Simulation summary

W7Nb (space group P-4m2) (+1.6% uniaxial strain along [100]) was studied in GFN1-xTB (tight binding), where its ΔE vs. the undeformed cell equals 8.300 meV/atom and its tension-positive uniaxial stress equals 9.078 GPa.

Within PET-OMat-S (machine-learned potential), VBiMgO5 (space group P21/c) (+1.6% equibiaxial strain in (001)) is found to have a ΔE vs. the undeformed cell of 2.888 meV/atom and an average of the two in-plane principal stresses (tension taken as positive) of 1.954 GPa.

Within PET-OMat-S (machine-learned potential), In2NiCo (space group P4/mmm) (+2% equibiaxial strain in (100)) is found to have a ΔE vs. the undeformed cell of 3.613 meV/atom and an average of the two in-plane principal stresses (tension taken as positive) of 1.940 GPa.

Within PBE, PtHfSi (space group F-43m) (+2% strain applied along the [001] axis) is found to have a ΔE vs. the undeformed cell of 2.890 meV/atom and a tension-positive uniaxial stress of 2.475 GPa.

Within Stillinger-Weber (force field), CdHgZn3S5 (space group R3m) (+1.6% biaxial strain in the (0001) plane) is found to have a ΔE vs. the undeformed cell of 5.080 meV/atom and an average of the two in-plane principal stresses (tension taken as positive) of 2.309 GPa.

Al5Ga3As8 (space group P3m1) (+1.2% equibiaxial strain in (11-20)) was studied in PET-MAD-S 1.6 (machine-learned potential), where its ΔE vs. the undeformed cell equals 2.916 meV/atom and its average of the two in-plane principal stresses (tension taken as positive) equals 1.687 GPa.

CoIr7Sc4 (space group C2/m) (+0.8% strain applied along the [001] axis) was studied in PBE (remark: doubtful: it includes the strain energy of another functional's geometry), where its ΔE vs. the undeformed cell equals -1.417 meV/atom.

Within PET-OMAD-S (machine-learned potential), wurtzite SiGe (-1.2% equibiaxial strain in (11-20)) is found to have a ΔE vs. the undeformed cell of 2.936 meV/atom and an average of the two in-plane principal stresses (tension taken as positive) of -1.901 GPa.

cubic perovskite sodium tantalate (+1.5% strain applied along the [001] axis) was studied in PBE, where its ΔE vs. the undeformed cell equals 3.448 meV/atom and its tension-positive uniaxial stress equals 5.862 GPa.

VTiHfN3 (space group P3m1) (+0.8% equibiaxial strain in (10-10)) was studied in PET-OMat-S (machine-learned potential), where its ΔE vs. the undeformed cell equals 1.744 meV/atom and its average of the two in-plane principal stresses (tension taken as positive) equals 3.435 GPa.

Within PET-MAD-S 1.6 (machine-learned potential), Fe2BaS3 (space group Cmcm) (+1.5% [100] uniaxial strain, lateral dimensions fixed) is found to have a ΔE vs. the undeformed cell of 1.158 meV/atom and a tension-positive uniaxial stress of 1.233 GPa.

Within PBE+D3(BJ), tetradymite-type Sb2SeTe2 (space group R-3m) (+1.6% biaxial strain in the (0001) plane, other dimensions held) is found to have a ΔE vs. the undeformed cell of 4.935 meV/atom and an average of the two in-plane principal stresses (tension taken as positive) of 1.627 GPa.

Within PET-OMat-S (machine-learned potential), PtIrCoRuSi8 (space group Pmm2) (-2.4% equibiaxial strain in (001)) is found to have a ΔE vs. the undeformed cell of 10.53 meV/atom and an average of the two in-plane principal stresses (tension taken as positive) of -4.548 GPa.

Within HSE06, InScAl2N4 (space group P3m1) (+2% biaxial strain in the (10-10) plane, other dimensions held) (remark: doubtful: it includes the strain energy of another functional's geometry) is found to have a ΔE vs. the undeformed cell of 25.91 meV/atom.

Within PBEsol, Zn3MgO4 (space group Pm) (strained +2.25% in shear between [001] and [100]) is found to have a ΔE vs. the undeformed cell of 0.714 meV/atom and a shear component of the stress tensor of 0.858 GPa.

AlInSb2 (space group Cm) (-0.75% equibiaxial strain in (010)) was studied in PET-MAD-S 1.6 (machine-learned potential), where its ΔE vs. the undeformed cell equals 1.125 meV/atom and its average of the two in-plane principal stresses (tension taken as positive) equals -0.721 GPa.